Computed values

MACE-MPA-0 (machine-learned potential) run on D019 Fe3Ge (space group P63/mmc), Ru substituting for Ge, 1 in 6 finished: energy of substitution = 1.2 eV
GGA-PBEsol run on InN (space group F-43m), Pd substituting for In, 1 in 16 (remark: doubtful: the moment doesn't fit the electron count, so bands are partly filled on this k-mesh) finished: net spin magnetic moment per cell = 2.037 μB, maximum local spin moment = 0.807 μB
GGA-PBEsol run on monoclinic ZnAlSbTe (space group Cm) finished: length of lattice vector a = 7.500 Å, cell length b = 4.330 Å, lattice constant c = 7.489 Å, D_calc = 4.950 g/cm3, average nearest-neighbor distance = 2.629 Å, mean separation ⟨d⟩ between zinc and its 4 closest neighbors = 2.648 Å
HSE06 hybrid DFT run on monoclinic RbNaCuP (space group P2₁/m) finished: E_f = -0.4 eV atom⁻¹